Calculated properties

At the r2SCAN+U+rVV10 level, I6 Pa1 Ti1 (P-31m) shows an electron effective mass of 7.10 electron masses.

At the r2SCAN+rVV10 level, C13H14OS (P-1) shows an electron effective mass of 2.70 electron masses.

At the r2SCAN+rVV10 level, Br6 Cu1 Pu1 (C2/m) shows an electron effective mass of 4.10 electron masses.

According to r2SCAN+rVV10, C30H24CoN4O14 (P-1) has an electron effective mass of 2.10 electron masses.

According to r2SCAN+rVV10, Pa1 Se6 Tl3 V2 (C2/m) has an electron effective mass of 0.92 electron masses.

At the DFT-r2SCAN level, H6 In1 K1 Ru1 (P312) shows an electron effective mass of 0.82 electron masses.

According to r2SCAN+U, Cr3 Ga1 Na4 O8 (R-3m) has an electron effective mass of 1.80 electron masses.

At the r2SCAN+rVV10 level, Cs4 Cu6 S5 (P31m) shows an electron effective mass of 0.62 electron masses.

At the r2SCAN+rVV10 level, Mg1 Na2 Te2 (Ibam) shows an electron effective mass of 0.23 electron masses.

According to DFT-r2SCAN, Pb8Zn(BO3)6 (R-3) has an electron effective mass of 2.20 electron masses.

According to DFT-r2SCAN, Ca5TiSn4(BO3)10 (P-1) has an electron effective mass of 20.00 electron masses.

At the r2SCAN+rVV10 level, Al1 Cl3 N1 S1 (P21/c) shows an electron effective mass of 16.00 electron masses.

According to r2SCAN+rVV10, As1 Se3 Sr1 (P21/c) has an electron effective mass of 1.80 electron masses.

At the r2SCAN+rVV10 level, C15H6CuN7S (Pmn21) shows an electron effective mass of 3.80 electron masses.

According to DFT-r2SCAN, F8 In2 K1 (C2/m) has an electron effective mass of 2.70 electron masses.

According to r2SCAN+U, Co2 F8 In1 Na1 (Cmmm) has an electron effective mass of 0.60 electron masses.